Calculated properties

At the r2SCAN+rVV10//rev-vdW-DF2 level, the reaction CH3NCH* → CH3NC* + H* on Co/Si-terminated CoSi(100) (remark: not checked against measurements; the slab's lower magnetic state isn't used) shows a reaction energy with each species adsorbed separately of 0.30 eV.
According to optB88-vdW//rev-vdW-DF2, the dissociation step *Co(CH3)Cl → *CoCl + *CH3 on the (0001) facet of Co (remark: this method puts whole depositions too far uphill) has a reaction energy with each species adsorbed separately of 0.03 eV.
At the RPBE//rev-vdW-DF2 level, the reaction Si2H6* + Br* → SiH3SiH2* + HBr* on Si-terminated ZrSi2(021) (axes c < a < b) (remark: not checked against measurements; a pose with a barely broken bond is lower) shows a reaction energy with each species adsorbed separately of 0.57 eV.
At the RPBE//rev-vdW-DF2 level, surface decomposition of MoCl4* to MoCl3* + Cl* on the Si termination of tetragonal-phase MoSi2(112) (remark: this method puts whole depositions too far uphill) shows a reaction energy with each species adsorbed separately of -2.29 eV.
At the rev-vdW-DF2//r2SCAN+rVV10 level, the reaction Mo(NMe2)3* + H2 → MoH(NMe2)2* + HNMe2 on non-crystalline Al2O3 with 7.2 OH groups per square nanometre and Mo(NMe2)3 grafted onto O by amine elimination between Mo(NMe2)4 and a surface O-H group (1.11 nm² cell) (remark: not checked against measurements; a structure isn't fully relaxed; one patch of a glass that a learned potential made; the path was followed in a higher electronic state; the precursor's own reaction is doubtful; the slab has a lower form) shows an energy change of reaction from isolated reactants to adsorbed products of -0.28 eV.
According to rev-vdW-DF2//r2SCAN+rVV10, the reaction HfCl4 → HfCl3* + Cl* on clean (111) facet of Cu (0.88 nm² cell) (remark: not checked against measurements) has an energy change of reaction from isolated reactants to adsorbed products of -0.71 eV.
At the rev-vdW-DF2 level, the reaction Ir(hfac)(CO)2* + O* → Ir(CO)2* + CF3C(O)2CHC(CF3)O* on Ir(111) (hfac: hexafluoroacetylacetonate) (remark: this method puts whole depositions too far uphill) shows a reaction energy with each species adsorbed separately of 0.33 eV.
At the r2SCAN+rVV10//rev-vdW-DF2 level, the reaction cyclo[CH(SiH)CHCHCHCH]* → (Cp)* + SiH* on Sc/Si-terminated ScSi(010) (axes c < a < b) (remark: not checked against measurements; the program warned about an electronic state) shows a reaction energy with each species adsorbed separately of -1.44 eV.
At the HSE06-D3(BJ)//r2SCAN+rVV10 level, the reaction H(g) + H* → H2(g) (abstraction by a radical) at a surface Al atom on H-precovered AlN(0001) (H on three top atoms in four, 1.00 nm² cell) (remark: not checked against measurements) shows a reaction energy with both reactants and products at infinite separation of -0.79 eV, a pre-desorption reaction energy, from separated reactants to adsorbed products of -1.25 eV and an energy needed to release the adsorbed product into the gas phase of 0.46 eV.
At the r2SCAN+rVV10//rev-vdW-DF2 level, the elementary step cyclo[C(C(CH)(CH3))CHCHC(CH3)CHCH]* + O* -> cyclo[C(C(C)(CH3))CHCHC(CH3)CHCH]* + OH* on the Ru(0001) surface (remark: not checked against measurements) shows a reaction energy with each species adsorbed separately of 0.54 eV.
At the rev-vdW-DF2//r2SCAN+rVV10 level, the reaction MoO2Cl2 → MoO2Cl* + Cl* at a full inhibitor layer of CF3COOH (bound by CF3COOH → C2OF3* + O* + ½ H2; 3.9 per nm²), less one molecule per cell, on clean (110) facet of Mo (1.54 nm² cell) (remark: not checked against measurements) shows an energy change of reaction from isolated reactants to adsorbed products of -1.34 eV.
According to ωB97M-V//r2SCAN+rVV10, the reaction O-H* + HfCpCl3 → O-Hf(C5H5)Cl2* + HCl (HfCpCl3 = trichloro(cyclopentadienyl)hafnium) on hydroxylated monoclinic ZrO2(-111), with 4.5 bridging OH per nm² (1.33 nm² cell) (remark: not checked against measurements) has a reaction energy to the fully separated products, referenced to the separated reactants of -1.85 eV.